Compound & Case & Theory & Remark & Result \\
\hline
amorphous In-Ga-Zn-O (In:Ga:Zn = 3:1:2) & Ga atom (bonded to 4 O; 3.56 Å from the defect) at an O vacancy holding one H (charge -1; as H on metal; the missing O was bonded to 2 In and 1 Ga; nearest metals In at 2.0 Å, In at 2.3 Å, Ga at 2.4 Å, Ga at 3.0 Å and Zn at 3.5 Å) & LAK on r2SCAN geometries & such values missed their lab check; a learned potential made the glass; metals trap two of the electrons, and in HSE06 such forms are almost never as stable as charge +1 & ⁷¹Ga C_Q 22.4 MHz \\
gaseous Ti(OiPr)2 & name: diisopropoxotitanium & ωB97M-V without VV10//ωB97X-D3(BJ) & not checked against measurements & mean static electronic polarizability volume α′ 20.4 Å3 \\